According to r2SCAN+rVV10, C₁₀H₉ClCuN₂O₅ (C2/m, monoclinic) has an energy offset ΔE to the next same-spin valence band of 0.22 eV and an energy distance to the opposite-spin VBM of 0.82 eV.